Calculated properties

| formula | case | functional | remark | result |
|---|---|---|---|---|
| initially bare NiSi(010), in the setting Pnma, whose b is the shortest axis, after adsorbing 7.1 Br per nm² | removal of one surface atom as NiBr2(g), 1.13 nm² cell | r²SCAN+rVV10 | not checked against measurements; a rebuilt layer, which a real surface needn't reach; an upper bound; the starting surface has a lower form | ΔE_removal at the most favorable site found, with any ligands drawn from the surface 4.19 eV |
| β-Si3N4(0001) with 6.0 OH and 6.0 NH per nm² | reaction O-H* + Hf(OtBu)4 → O-Hf(OtBu)3* + tBuOH (Hf(OtBu)4 = tetrakis(tert-butoxo)hafnium), 1.50 nm² cell, gas at 10 Pa | transition-state theory on HSE06-D3(BJ)//r²SCAN+rVV10 | r2SCAN+rVV10 missed its lab check on sticking probabilities; the slab has a lower form | Arrhenius Ea of the reaction from the adsorbed state at 250 °C 0.36 eV; log10 k_fwd (k_fwd in s⁻¹, adsorbed reactant) at 250 °C 7.3; log10 of the rate constant of the reverse reaction in s⁻¹ at 250 °C 3.6; log10 of the reactive uptake coefficient at 250 °C -4.6 |
| surface dissociation step C2H4(ad) → 2 CH2(ad) on NiAl(110), Al/Ni termination | - | rev-vdW-DF2 | not checked against measurements | ΔE_rxn (species adsorbed separately) 1.09 eV |
| otherwise bare Si(001)-(2×1) with one P atom immediately beneath the site | reaction SiH2Cl* → SiH2* + Cl* (decomposition of an adsorbed fragment; the group's Cl moves to a surface Si atom that is three or more bonds from its site, and its Si atom bonds to a surface Si atom that is two bonds from its site) at the two atoms of one dimer (Si-SiH2Cl and Si-Cl), 2.36 nm² supercell | HSE06-D3(BJ)//r²SCAN+rVV10 | r2SCAN+rVV10 missed its lab check on barriers; a state with two lone dangling bonds may have a lower, spin-polarized form; its electronic state is in doubt | energy barrier of the reverse step 1.20 eV |
| first transition state in the aqueous cleavage of the Hf-O bond of Hf(OH)3-OSi(OH)3 (a cluster model of a silicate of Hf) by F⁻ | 3 further explicit waters, etchant at 1 mol/L, a path on which the metal first binds the new group; at this point: Hf-F forms | B3LYP-D4/C-PCM | - | Hf–O distance to the leaving group 2.017 Å; abs(ν_imag) 80 cm^-1; internuclear distance of the nascent Hf–F bond 3.070 Å; forming bond–leaving group bond angle 78 ° |
| gas-phase dissociation Rh(hfac)(cod)⁺ → Rh(cod) + hfac⁺ (rearranged) | cod: 1,5-cyclooctadiene, hfac: hexafluoroacetylacetonato | ωB97M-V//ωB97X-D3(BJ) | not checked against measurements | reaction energy for dissociation at 0 K 7.18 eV |
| OH-terminated amorphous SiO2 (4.1 OH nm⁻²) | bis(cyclopentadienyl)ruthenium adsorbed on a full inhibitor layer of bis(dimethylamino)dimethylsilane (bound by SiMe2(NMe2)2 + H* → SiC4H12N* + C2H7N; 2.1 per nm²), surface cell area 1.45 nm² | transition-state theory on r²SCAN+rVV10 | not checked against measurements; one patch of a glass that a learned potential made; the slab has a lower form; with estimated vibrations | Arrhenius activation energy for molecular desorption (250 °C) 0.60 eV; log10 of the attempt frequency for molecular desorption in s⁻¹ at 250 °C 16.3; log10 of the rate coefficient for molecular desorption in s⁻¹ at 150 °C 9.1; log10 of the rate coefficient for molecular desorption in s⁻¹ at 250 °C 10.5; log10 of the rate coefficient for molecular desorption in s⁻¹ at 350 °C 11.4 |
| GaN in the NaCl (B1) structure containing 16.7% magnesium and 16.7% zirconium on the metal sites | fully relaxed Ga32Mg8Zr8N48 supercell, one special quasi-random structure | r²SCAN+rVV10 | - | volume per cation 20.06 Å^3 |
| NH2 adsorbed on hydroxylated m-HfO2(-111), 2.3 terminal + 2.3 bridging OH nm⁻² | molecular adsorption, coverage 0.76 nm⁻² | r²SCAN+rVV10 | - | shortest bond length between an N atom of the adsorbate and an Hf atom of the surface 2.30 Å; shortest H-bond distance r(H···O), adsorbate N-H donor 1.95 Å; largest change in nitrogen-hydrogen bond length on adsorption -0.006 Å |
| freestanding ZrO2 membrane with (111) faces and 5 cation layers, derived from the polar oIII polymorph (Pca2_1) | bare slab, polar direction along c | one-shot HSE06 on r²SCAN+rVV10 orbitals and geometries | this method missed its lab check; the k-mesh can miss a band edge | bulk-based ionization potential (IP) of the positive polar face 7.47 eV; E_vac − E_VBM(bulk) at the negative polar surface 8.91 eV |
| amorphous Al2O3 surface with 7.2 OH groups per nm² | cell's unreacted O-H bonds (7, held in place) around the step O-H* + SiMe3(NMe2) → O-SiMe3* + HNMe2, 1.1 nm² surface cell | PBEsol Born charges | not checked against measurements; one small patch, and a learned potential made the glass; the product may have lower forms; rough, from few k-points | total IR intensity of their stretching modes after the reaction step (electric field normal to the surface) 211 km/mol |
| low-density a-InGaZnO4 (ρ = 5.24 g/cm³) | O atom (bonded to 1 In, 1 Ga and 1 Zn; 2.88 Å from the defect) at an O vacancy (charge 0; the missing O was bonded to 2 Ga and 1 Zn; nearest metals Zn at 1.5 Å, Ga at 1.5 Å, Ga at 2.6 Å, In at 3.3 Å and In at 3.8 Å) | LAK on r²SCAN geometries | such values missed their lab check; a learned potential made the glass; includes a lasting rearrangement of the glass | ¹⁷O C_Q 5.08 MHz |
| the reaction CF3CO* → CF2CO* + F* on Rh(211) | - | r²SCAN+rVV10//rev-vdW-DF2 | the same calculation in rev-vdW-DF2 missed its lab check; the slab's lower magnetic state isn't used | transition-state energy relative to the adsorbed reactant 0.86 eV |
| reaction Ru(EtCp)2* → Ru(EtCp)* + (EtCp)* on Ru/Si-terminated CsCl-type RuSi(110) | - | harmonic transition-state theory on optB88-vdW//rev-vdW-DF2 | the same calculation in rev-vdW-DF2 missed its lab check on barriers; the saddle is mainly another motion than the bond's breaking | log10 k_fwd (s⁻¹) at 200 °C -7.6; log10 k_fwd (s⁻¹) at 300 °C -4.0; log10 k_fwd (s⁻¹) at 400 °C -1.4; lg(k_rev/s⁻¹) at 300 °C, site-normalised, unit coverages -10.1; log₁₀ of the surface reaction probability per collision from the gas phase at 300 °C -12.8 |
| boron-doped wurtzite Al0.67Sc0.33N (16.7% of cation sites) | (0001) thin film, in-plane biaxial strain -1%, one Al24Sc16B8N48 quasirandom supercell, homogeneous ferroelectric switching along the path through the planar h-BN-like configuration | r2SCAN | the same calculation in r2SCAN+rVV10 missed its lab check; real films switch at far lower fields | intrinsic coercive field from the maximum slope of the switching path, forward 37.2 MV/cm; intrinsic coercive field from the maximum slope of the switching path, backward 25.0 MV/cm |
| *(CH3)3CNH2 → *(CH3)3CNH + *H over Mo(111) | - | rev-vdW-DF2 | not checked against measurements | ΔE_rxn (species adsorbed separately) -0.78 eV |
| Ge dangling-bond centre with two Ge and one Si neighbours near the interface of SiO2 and relaxed Si0.25Ge0.75(001) | 0.5 Å into the Si0.25Ge0.75 from interface 2, total charge +1, reaction: Ge-H + H on an anion → bare Ge + H2 | HSE06 + transition-state theory with a kT/h prefactor | one path at one site in one model; this method missed its lab check | log10 of the ZPE-corrected forward rate constant in s⁻¹ at 125 °C 6.5; log10 of the ZPE-corrected forward rate constant in s⁻¹ at 400 °C 9.4; decadic logarithm of the ZPVE-corrected rate constant of the reverse reaction in s⁻¹ at 125 °C 8.3; decadic logarithm of the ZPVE-corrected rate constant of the reverse reaction in s⁻¹ at 400 °C 10.4 |
| LaCl3(10-10) surface | reaction La* + 3 Cl* → La vacancy + LaCl3(g) at a top La atom (originally bonded to 8 Cl), 1.96 nm² supercell | rev-vdW-DF2//r²SCAN+rVV10 | not checked against measurements | energy required for desorption of the etch product 4.51 eV |
| clean Ru(0001) compared with amorphous SiO2 with an OH density of 4.1 nm⁻² | initial uptake of tricarbonyl(trimethylenemethane)ruthenium after the inhibitor benzotriazole (100 Pa; a full layer wherever it stays), precursor partial pressure 10 Pa | transition-state theory on r²SCAN+rVV10 (no better than guessing on published processes) | this method missed its lab check on sticking probabilities; first steps on ideal surfaces, not a film's selectivity; one patch of a glass that a learned potential made; the reference surface relaxed to a lower form; the slab has a lower form; this approach missed its lab check on selectivity; uptake on Ru(0001) is rough; uptake on SiO2 is rough | log10 uptake rate on Ru(0001) minus log10 uptake rate on SiO2 at 150 °C 7.6; log10 uptake rate on Ru(0001) minus log10 uptake rate on SiO2 at 250 °C 9.4; log10 uptake rate on Ru(0001) minus log10 uptake rate on SiO2 at 350 °C 8.7 |
| the reaction Si2Cl6* → 2 SiCl3* on Si-terminated C54-TiSi2(111) | - | harmonic transition-state theory on RPBE//rev-vdW-DF2 | only an estimate, as no saddle converged | lg(k_rev/s⁻¹) at 300 °C, site-normalised, unit coverages -5.1; log₁₀ of the surface reaction probability per collision from the gas phase at 300 °C -20.7 |
| loss of OAc from Ga(OAc)2 to give Ga(OAc) in the gas phase | - | r²SCAN-D4//ωB97X-D3(BJ) | not checked against measurements | bond dissociation energy D_0 2.25 eV |
| the reactant complex of the gas-phase abstraction Mo(N(CH3)2)4 + H → Mo(CH3NCH2)(N(CH3)2)3 + H2 | doublet | PBE0-D3(BJ)//ωB97X-D3(BJ) | not checked against measurements | H(298 K) − ΣH(free reactants, 298 K) -146.1 kJ/mol |
| magnesium- and tantalum-codoped wurtzite AlN, with 16.7% and 8.33% of cation sites occupied, respectively | (0001) film, -2% biaxial strain, one Al36Mg8Ta4N48 SQS | r²SCAN+rVV10 | - | volume per cation 21.44 Å^3; lattice constant ratio (c/a) 1.636; mean u parameter 0.3778; in-plane film stress, averaged over the two in-plane directions (tensile > 0) -8.4 GPa |
| amorphous mixed oxide of indium, gallium and zinc in the atomic proportions 3:1:2 | In atom (bonded to 6 O; to 5 O without the defect; 2.59 Å from the defect) at interstitial H (charge -1; as a hydroxyl; nearest metals In at 2.6 Å, In at 2.6 Å, Ga at 2.7 Å, Zn at 2.8 Å and In at 3.1 Å) | r2SCAN | not checked against measurements; a learned potential made the glass; it may ionize in a larger cell; metals trap two of the electrons, and in HSE06 such forms are almost never as stable as charge +1; without the cell's charged background, about 0.2 eV higher per unit of positive charge; with the core hole its sign may differ | In 1s XPS binding energy shift (initial-state approximation) referenced to the mean of all In sites in the defect-free film 0.41 eV; initial-state In 1s core-level binding energy shift relative to the same atom in the defect-free structure -0.36 eV |